Computed values

* amorphous HfO<sub>2</sub> with 6.7 OH/nm², reaction [C3H3N2]H* + HfCl4 → [C3H3N2]HfCl3* + HCl at a full inhibitor layer of imidazole (bound by imidazole + OH* → C3H3N2* + H2O; 3.3 per nm²), 1.19 nm² cell: r2SCAN+rVV10 (remark: not checked against measurements; an unconfirmed saddle; one patch of a glass that a learned potential made) apparent barrier (transition state vs. separated reactants) -0.04 eV, activation energy E<sub>a</sub> referenced to the adsorbed state 2.10 eV
* (2×2) oxygen-covered Ru(0001) surface (¼ ML in threefold hcp sites), tetrakis(dimethylamido)hafnium adsorbed on a full inhibitor layer of aniline (bound by aniline → C6H6N* + ½ H2; 4.0 per nm²), less one molecule per cell,, 1.76 nm² cell: r2SCAN+rVV10 d<sub>min</sub>(H_molecule–Ru_surface) 2.96 Å, h(Hf) of the precursor above the uppermost heavy atom of the unperturbed layer 0.7 Å, sum of the Bader net atomic charges over the adsorbed molecule 0.00 e
* methylated amorphous SiO2 (a model of SiOCH), with 2.8 Si-CH3 and 1.4 OH per nm², bis(N,N'-diisopropylacetamidinato)cobalt adsorbed, 1.45 nm² cell: r2SCAN+rVV10 (remark: one patch of a glass that a learned potential made; the slab may have a lower form) Δμ per cell on adsorption (positive for positive end outward) 0.36 e Å, zero-point energy correction to the adsorption energy 0.05 eV, adsorption entropy ΔS<sub>ads</sub> at 250 °C and 1 bar, harmonic approximation -236 J/(mol K)
* Cu(111) (clean surface), reaction C2F3O2* + H2 → CF3COOH + H* at a full inhibitor layer of CF3COOH (bound by CF3COOH → C2O2F3* + ½ H2; 6.1 per nm²), 1.48 nm² cell: rev-vdW-DF2//r2SCAN+rVV10 (remark: r2SCAN+rVV10 missed its lab check on layers' densities and losses) activation energy E<sub>a</sub> referenced to the adsorbed state 0.59 eV, apparent barrier (transition state vs. separated reactants) 0.70 eV, ΔE, separated reactants → adsorbed products -0.07 eV, reaction energy between isolated reactants and isolated products 0.37 eV, gaseous product desorption energy 0.44 eV